First-principles data

[DFT-PBEsol] monoclinic Co5Rh in Cm, No. 8, (111) surface: surface energy σ = 2.55 J m⁻²
[DFT-r2SCAN] ilmenite magnesium metastannate: ε_∞ = 3.57, min. optical phonon freq. = 160 1/cm, ω_max(Γ) with LO–TO splitting = 693 1/cm
[DFT-r2SCAN] monoclinic CrMnSi2 in P21, No. 4: degree of cancellation of the positive thermal expansivity contribution by negative-γ phonon modes at T = 300 K (r2SCAN meta-GGA) = 0.00 %, fully quasi-harmonic mean linear thermal expansivity at T = 300 K computed with r2SCAN = 9.1 ×10⁻⁶ K⁻¹
[Boltzmann equation in r²SCAN] tetragonal AgAlGeSe4 in I-4, No. 82: wave-like tunneling fraction of the lattice thermal conductivity at 300 K from the Boltzmann transport equation with r2SCAN = 3.57 %, ratio of largest to smallest principal lattice thermal conductivity at 300 K from the phonon Boltzmann equation at the r²SCAN level = 1.01, minimum principal component of κ_ph(300 K) from the BTE at the r²SCAN level = 2.02 W/m-K, average frequency-normalised phonon linewidth at 300 K (Boltzmann transport, r2SCAN) = 2.23 %, directionally averaged lattice thermal conductivity κ_L at 300 K from the r2SCAN phonon BTE = 2.03 W/m-K
[rev-vdW-DF2] trigonal MgZn2N2 in P-3m1, No. 164: D_calc = 5.51 g/cm³, energy relative to competing phases = 40 meV atom⁻¹
[r²SCAN+U] La4MgMo2O12 in C2/m: magnetization M = 0.00 μB per atom
[DFT-r2SCAN] monoclinic GePN3 in P21, No. 4: D_calc = 4.05 g/cm³, energy relative to competing phases = 24 meV atom⁻¹, energy of cohesion = 4.60 eV atom⁻¹
[DFT-HSE06] triclinic Ag2CdSiTe2Se2 in P1, No. 1: calculated direct band gap = 1.54 eV
[r²SCAN+rVV10] monoclinic Cu2CdGeTeSe3 in Cm, No. 8: κ_L along the highest-κ direction at 300 K (r2SCAN, BTE) = 4.03 W/m-K
[DFT-r2SCAN] monoclinic BT2 in C2, No. 5: D_calc = 5.09 g/cm³, energy relative to competing phases = 5 meV atom⁻¹, energy of cohesion = 6.59 eV atom⁻¹ [measured: density = 5.2 g/cm³ (monoclinic, single crystal)]
[DFT-r2SCAN] orthorhombic niobium hemicarbide in Pbcn, No. 60, (101) surface: electron work function = 3.60 eV
[an optimally tuned hybrid] calcite-type magnesium carbonate: calculated E_g = 9.33 eV
[DFT-r2SCAN] trigonal InV2Cl6 in P-31m, No. 162: D_calc = 3.02 g/cm³, energy relative to competing phases = 41 meV atom⁻¹, energy of cohesion = 3.70 eV atom⁻¹
[DFT-r2SCAN] hexagonal TmMn2 in P63/mmc, No. 194: ΔH_f = -0.12 eV atom⁻¹
[r²SCAN+U] cubic Cs2TlMoF6 in Fm-3m, No. 225, anion: F: reaction energy for hydrolysis to HF = 0.48 eV per H₂O
[DFT-r2SCAN] rock-salt lead monosulfide: EPC constant λ at a p-type doping level of 0.05 holes/atom (r2SCAN) = 0.51, r2SCAN ω_ln for hole doping of 0.05 per atom = 12.4 meV, anisotropic T_c at a doping of 0.05 holes per atom (r2SCAN) = 2.1 K, r2SCAN superconducting transition temperature at a doping of 0.05 holes per atom = 1.8 K
[DD-r²SCANH with spin-orbit coupling] spinel zinc gallium oxide: DD-r2SCANH minimum direct gap minus fundamental gap = 0.18 eV
[DFT-r2SCAN] MoOF3 in Cmcm: magnetization M = 0.00 μB per atom
[PBE0] KZrF5 in P21/c: ε_∞ = 1.97, lowest optical phonon frequency at Γ = 34 1/cm, ω_max(Γ) with LO–TO splitting = 616 1/cm
[DFT-r2SCAN] orthorhombic TaNbCu2Al2 in Amm2, No. 38: compression modulus = 178 GPa
[DFT-HSE06] AlTi2O5 in C2/m: ΔH_f = -3.13 eV atom⁻¹
[DFT-r2SCAN] Ca3WO6 in P21/c: high-frequency dielectric constant ε_∞ (r2SCAN) = 4.04
[HSE06, with r²SCAN's spin-orbit correction] MgSb2Te4 in R-3m: calculated photodiode band gap = 0.49 eV
[DFT-HSE06] H-LaBO3 in P21/m: ΔH_f = -3.21 eV atom⁻¹